Compound  experimental value  Theory  Remark  Result
InGaN2(110) [wurtzite (10-10)]/Te2O5(001) interface  -  r²SCAN+rVV10 with HSE06 band edges  -  valence-band offset (InGaN2 minus Te2O5) 1.34 eV; conduction-band offset (InGaN2 minus Te2O5) -0.40 eV
I-42d ZnSnSb2(100) on F-43m CdSe(100), fit 3  -  r²SCAN+rVV10 with HSE06 band edges  not checked against measurements  valence-band offset (ZnSnSb2 minus CdSe) 1.72 eV; conduction-band offset (ZnSnSb2 minus CdSe) 0.69 eV
AlInAs2(112) [zincblende (110)]/cubic CdSe(110) interface, coincidence cell 2  -  HSE06  not checked against measurements  valence-band offset (AlInAs2 minus CdSe) 0.66 eV; conduction-band offset (AlInAs2 minus CdSe) 0.69 eV
WO3(001)/SrZnF4(001) interface  -  r²SCAN+rVV10 with HSE06 band edges  -  valence-band offset (WO3 minus SrZnF4) 1.54 eV; conduction-band offset (WO3 minus SrZnF4) -4.45 eV
trigonal Si3N4(10-10)/cubic GaN(110) interface  the interface of GaN with Si3N4: valence band offset 0.4 eV (Si3N4's edge is the higher, (0001) face, type II alignment, GaN (0001) surface, photoemission), conduction band offset 2.5 eV (Si3N4's edge is the higher, MBE film, in situ XPS)  r²SCAN+rVV10 with HSE06 band edges  -  valence-band offset (Si3N4 minus GaN) -0.45 eV; conduction-band offset (Si3N4 minus GaN) 2.69 eV
In4Sn3O12(01-1)/cubic ZrO2(111) interface  -  r²SCAN+rVV10 with HSE06 band edges  -  valence-band offset (In4Sn3O12 minus ZrO2) -0.36 eV; conduction-band offset (In4Sn3O12 minus ZrO2) -2.57 eV
PbSe(110)/rhombohedral CuAlO2(01-12) interface  -  r²SCAN+rVV10 with HSE06 band edges  -  valence-band offset (PbSe minus CuAlO2) 1.21 eV
AlInN2(010) [wurtzite (10-10)]/Nb2O5(100) interface  -  r²SCAN+rVV10 with HSE06 band edges  -  valence-band offset (AlInN2 minus Nb2O5) 1.38 eV; conduction-band offset (AlInN2 minus Nb2O5) -0.21 eV
F-43m CuBr(110) on F-43m ZnS(110)  -  r²SCAN+rVV10 with dielectric-dependent hybrid r²SCAN band edges  not checked against measurements  valence-band offset (CuBr minus ZnS) 0.99 eV; conduction-band offset (CuBr minus ZnS) -0.29 eV
AlAs(110)/AlInN2(100) [wurtzite (11-20)] interface  -  r²SCAN+rVV10 with HSE06 band edges  -  valence-band offset (AlAs minus AlInN2) 0.69 eV; conduction-band offset (AlAs minus AlInN2) 0.15 eV
Ba5Ta4O15(0001)/Ar(111) interface  -  r²SCAN+rVV10 with HSE06 band edges  -  valence-band offset (Ba5Ta4O15 minus Ar) 5.77 eV; conduction-band offset (Ba5Ta4O15 minus Ar) -0.29 eV
CdZnTe2(112) [zincblende (110)]/Gd2O3(110) interface  -  r²SCAN+rVV10 with HSE06 band edges  4f levels left out  valence-band offset (CdZnTe2 minus Gd2O3) 2.16 eV; conduction-band offset (CdZnTe2 minus Gd2O3) -1.70 eV
AlPO4(0001)/HfS2(0001) interface  -  r²SCAN+rVV10 with HSE06 band edges  -  valence-band offset (AlPO4 minus HfS2) -1.31 eV; conduction-band offset (AlPO4 minus HfS2) 4.69 eV
FeAs2(010)/ZnO(11-20) interface  -  r²SCAN+rVV10 with HSE06 band edges  -  valence-band offset (FeAs2 minus ZnO) 1.60 eV; conduction-band offset (FeAs2 minus ZnO) 0.41 eV
P4/nmm WO3(001) on P41212 MgAs4(100)  -  r²SCAN+rVV10 with HSE06 band edges  -  valence-band offset (WO3 minus MgAs4) -1.76 eV; conduction-band offset (WO3 minus MgAs4) -1.50 eV
F-43m CuBr(110) on P-4m2 AlInP2(100) [zincblende (110)]  -  r²SCAN+rVV10 with dielectric-dependent hybrid r²SCAN band edges  not checked against measurements  valence-band offset (CuBr minus AlInP2) -0.42 eV; conduction-band offset (CuBr minus AlInP2) -0.11 eV
InSb(100)/AgInTe2(001) interface, coincidence cell 2  -  r²SCAN+rVV10 with dielectric-dependent hybrid r²SCAN band edges  not checked against measurements  valence-band offset (InSb minus AgInTe2) 0.22 eV; conduction-band offset (InSb minus AgInTe2) -0.64 eV
GdAlO3(100)/Ba2OTe(001) interface  -  r²SCAN+rVV10 with HSE06 band edges  4f levels left out  valence-band offset (GdAlO3 minus Ba2OTe) -2.57 eV; conduction-band offset (GdAlO3 minus Ba2OTe) 1.85 eV
BaBr2(100)/RuGe(100) interface  -  r²SCAN+rVV10 with HSE06 band edges  -  valence-band offset (BaBr2 minus RuGe) -2.84 eV; conduction-band offset (BaBr2 minus RuGe) 1.81 eV
ZnSnSb2(100)/InAs(100) interface, coincidence cell 3  -  r²SCAN+rVV10 with dielectric-dependent hybrid r²SCAN band edges  not checked against measurements  valence-band offset (ZnSnSb2 minus InAs) 0.62 eV; conduction-band offset (ZnSnSb2 minus InAs) 0.66 eV
InGaSb2(001) [zincblende (100)]/AgInTe2(001) interface, coincidence cell 4  -  r²SCAN+rVV10 with HSE06 band edges  not checked against measurements  valence-band offset (InGaSb2 minus AgInTe2) 0.27 eV; conduction-band offset (InGaSb2 minus AgInTe2) -0.42 eV
InGaAs2(100) [zincblende (110)]/ZrSe2(0001) interface  -  r²SCAN+rVV10 with HSE06 band edges  -  valence-band offset (InGaAs2 minus ZrSe2) 0.61 eV; conduction-band offset (InGaAs2 minus ZrSe2) 0.32 eV
AlP(110)/Ge(110) interface  -  HSE06  -  valence-band offset (AlP minus Ge) -1.85 eV
MoSe2(0001)/rhombohedral Al2O3(0001) interface  -  r²SCAN+rVV10 with HSE06 band edges  -  valence-band offset (MoSe2 minus Al2O3) 2.03 eV; conduction-band offset (MoSe2 minus Al2O3) -4.77 eV
ZnPdF6(0001)/AlF3(0001) interface  -  r²SCAN+rVV10 with HSE06 band edges  -  valence-band offset (ZnPdF6 minus AlF3) 0.50 eV; conduction-band offset (ZnPdF6 minus AlF3) -6.35 eV
SiC(110) [F-43m]/Si2N2O(110) interface  -  r²SCAN+rVV10 with HSE06 band edges  -  valence-band offset (SiC minus Si2N2O) 1.42 eV; conduction-band offset (SiC minus Si2N2O) -3.01 eV
Fm-3m MgO(100) on P4/nmm LaOBr(001)  -  r²SCAN+rVV10 with HSE06 band edges  -  valence-band offset (MgO minus LaOBr) 1.60 eV; conduction-band offset (MgO minus LaOBr) 3.27 eV
P63mc AlN(10-10) on Pnma Sr2Ge(100)  -  r²SCAN+rVV10 with HSE06 band edges  -  valence-band offset (AlN minus Sr2Ge) -3.32 eV; conduction-band offset (AlN minus Sr2Ge) 1.54 eV
Fm-3m MgO(100) on Pnnm In4Se3(010)  -  r²SCAN+rVV10 with HSE06 band edges  -  valence-band offset (MgO minus In4Se3) -2.10 eV; conduction-band offset (MgO minus In4Se3) 3.97 eV
MgAl2Se4(0001)/BaSe(100) interface  -  r²SCAN+rVV10 with HSE06 band edges  -  valence-band offset (MgAl2Se4 minus BaSe) -0.64 eV; conduction-band offset (MgAl2Se4 minus BaSe) -1.34 eV
MgO(100)/CoCr2O4(100) interface  -  r²SCAN+rVV10 with HSE06 band edges  -  valence-band offset (MgO minus CoCr2O4) -0.19 eV; conduction-band offset (MgO minus CoCr2O4) 2.65 eV
F-43m InP(110) on P212121 BaSiO3(001)  -  r²SCAN+rVV10 with HSE06 band edges  -  valence-band offset (InP minus BaSiO3) 2.22 eV; conduction-band offset (InP minus BaSiO3) -2.85 eV